DFT results

When GdAgS2 (space group P41212) is calculated with r²SCAN, the shortest Ag–S distance is 2.49 Å and the shortest Gd–S distance is 2.76 Å.
We ran r²SCAN on Mg2Co5Ge4 (space group Fmmm) and found that its shortest Co–Ge distance is 2.29 Å and its shortest Mg–Ge distance is 2.93 Å.
When Li4Pt (space group I4/m) is calculated with r²SCAN, the closest Li–Li contact distance is 2.58 Å and the shortest Li–Pt distance is 2.67 Å.
We ran r²SCAN on NdCdTl (space group P63/mmc) and found that its shortest Cd–Tl distance is 2.86 Å and its shortest Nd–Cd distance is 3.43 Å.
We ran r²SCAN on Rb2NpSi3O9 (space group P63/m) and found that its shortest Si–O distance is 1.60 Å, its shortest Np–O distance is 2.24 Å and its shortest Rb–O distance is 2.96 Å.
When Mn3Ru3ZnP4 (space group P-6m2) is calculated with r²SCAN, the shortest Ru–P distance is 2.32 Å, the shortest Mn–P distance is 2.43 Å and the shortest Zn–P distance is 2.73 Å.
We ran r²SCAN on Cu2Pd3O8 (space group C2/m) and found that its shortest Pd–O distance is 1.96 Å and its shortest Cu–O distance is 1.99 Å.
When C8H14ClN3O4S (space group P21) is calculated with r2SCAN+rVV10, the shortest H–O distance is 0.97 Å, the shortest H–N distance is 1.02 Å, the shortest C–H distance is 1.08 Å, the shortest C–O distance is 1.23 Å, the shortest C–N distance is 1.31 Å and the shortest C–S distance is 1.81 Å.
We ran r²SCAN on cobalt digermanide (CoGe2) (space group Fm-3m) and found that its shortest Co–Ge distance is 2.43 Å.
When Rb3TlTe2 (space group Ibam) is calculated with r2SCAN+rVV10, the shortest Tl–Te distance is 3.45 Å and the shortest Rb–Te distance is 3.54 Å.
When Y2Cu2Ag (space group P4/mbm) is calculated with r²SCAN, the closest Cu–Cu contact distance is 2.47 Å, the shortest Y–Cu distance is 2.83 Å and the shortest Cu–Ag distance is 2.96 Å.
When Ni2PtAl (space group I-4m2) is calculated with r²SCAN, the shortest Ni–Al distance is 2.58 Å, the closest Ni–Ni contact distance is 2.58 Å and the shortest Ni–Pt distance is 2.58 Å.
When Cs2SrEuSb2 (space group P-4m2) is calculated with r2SCAN+rVV10, the shortest Eu–Sb distance is 3.29 Å, the shortest Sr–Sb distance is 3.29 Å and the shortest Cs–Sb distance is 3.84 Å.
We ran r²SCAN on Li4Ce3PaSe8 (space group R-3m) and found that its shortest Li–Se distance is 2.87 Å, its shortest Pa–Se distance is 2.91 Å and its shortest Ce–Se distance is 2.97 Å.
When TaNi9Ga2 (space group P4/mmm) is calculated with r²SCAN, the shortest Ni–Ga distance is 2.48 Å, the closest Ni–Ni contact distance is 2.49 Å and the shortest Ta–Ni distance is 2.54 Å.
We ran r2SCAN+rVV10 on (H3O)Ga(H5O2)F5·2H2O (space group Pc) and found that its shortest O–H distance is 0.98 Å, its shortest H–F distance is 1.52 Å and its shortest Ga–F distance is 1.87 Å.
We ran r²SCAN on CaAg2Au4Ga (space group R-3m) and found that its shortest Au–Ga distance is 2.55 Å, its shortest Ag–Au distance is 2.78 Å and its shortest Ca–Au distance is 3.02 Å.
We ran r²SCAN on MgRuCuZn (space group Pmmm) and found that its shortest Mg–Cu distance is 2.61 Å and its shortest Ru–Zn distance is 2.61 Å.
We ran r²SCAN on Bi4CoS7 (space group C2/m) and found that its shortest Co–S distance is 2.36 Å and its shortest Bi–S distance is 2.61 Å.
We ran r²SCAN on ScMgZn17 (space group R3m) and found that its closest Zn–Zn contact distance is 2.49 Å, its shortest Mg–Zn distance is 2.97 Å and its shortest Sc–Zn distance is 3.02 Å.
We ran r²SCAN on Zr5Zn4Ga (space group P4/mmm) and found that its shortest Zr–Zn distance is 2.85 Å and its shortest Zr–Ga distance is 2.92 Å.
When C14H9Cl2N3O3S (space group P-1) is calculated with r2SCAN+rVV10, the shortest C–S distance is 1.66 Å and the shortest C–Cl distance is 1.72 Å.
We ran r2SCAN+rVV10 on BPSe4 (space group I222) and found that its shortest B–Se distance is 2.07 Å and its shortest P–Se distance is 2.21 Å.
We ran r²SCAN on Zr4CoC2 (space group Cmcm) and found that its shortest Zr–C distance is 2.29 Å and its shortest Zr–Co distance is 2.54 Å.
When Ti6FeNi (space group I4/mmm) is calculated with r²SCAN, the shortest Ti–Fe distance is 2.58 Å, the shortest Ti–Ni distance is 2.58 Å and the closest Ti–Ti contact distance is 2.83 Å.
We ran r²SCAN on Pt5InAs (space group P4/mmm) and found that its shortest Pt–As distance is 2.52 Å and its shortest Pt–In distance is 2.84 Å.
We ran r²SCAN on SrAu5Sb2 (space group Immm) and found that its shortest Au–Sb distance is 2.68 Å and its shortest Sr–Au distance is 3.45 Å.
When Y2PtAg3 (space group Pmm2) is calculated with r²SCAN, the closest Ag–Ag contact distance is 2.66 Å, the shortest Pt–Ag distance is 2.71 Å, the shortest Y–Pt distance is 2.95 Å and the shortest Y–Ag distance is 3.06 Å.
We ran r²SCAN on BaCuP (space group I41md) and found that its shortest Cu–P distance is 2.42 Å and its shortest Ba–Cu distance is 3.25 Å.
We ran r²SCAN on NaTl3(SeO4)2 (space group P-3m1) and found that its shortest Se–O distance is 1.63 Å, its shortest Na–O distance is 2.43 Å and its shortest Tl–O distance is 2.62 Å.
We ran r2SCAN+rVV10 on vanadium trifluoride oxide (VOF3) (space group Pm) and found that its shortest V–O distance is 1.56 Å and its shortest V–F distance is 1.74 Å.
When Ba6Ca (space group R-3m) is calculated with r²SCAN, the closest Ba–Ba contact distance is 4.24 Å and the shortest Ba–Ca distance is 4.24 Å.